Calculated properties

wurtzite ZnO [P63mc], Ag on Zn's site next to interstitial H, charge 0, atom: Ag with 1 H at 1.96 Å, 3 O at 2.18 to 2.20 Å and 2 Zn at 2.82 Å, part of the defect by r²SCAN ΔSCF (remark: such values missed their lab check, which had only other elements) → Ag 3d binding energy minus that of silver substituting for zinc in charge state -1 1.50 eV, initial-state contribution to the Ag 3d core-level shift relative to substitutional Ag on the Zn site in charge state -1 1.74 eV, final-state contribution to the Ag 3d core-level shift relative to Ag on the Zn site in charge state -1 -0.24 eV
β-silicon nitride, Ag interstitial defect, charge +1, atom: Ag with 9 N at 2.39 to 2.82 Å and 5 Si at 2.75 to 3.08 Å, part of the defect by r²SCAN ΔSCF (remark: such values missed their lab check, which had only other elements) → Ag 3d binding energy minus that of silver substituting for silicon in charge state -3 4.53 eV, initial-state contribution to the Ag 3d core-level shift relative to substitutional Ag on the Si site in charge state -3 3.93 eV, final-state contribution to the Ag 3d core-level shift relative to Ag on the Si site in charge state -3 0.60 eV
monoclinic zirconia, substitutional Ag impurity at the Zr site, charge -1, atom: Ag with 4 O at 1.96 to 2.04 Å, part of the defect by PBEsol ΔSCF on r²SCAN geometries (remark: such values missed their lab check, which had only other elements; less sure, as charge may have moved towards the hole) → Ag 3d binding energy minus that of silver substituting for zirconium in charge state -3 3.69 eV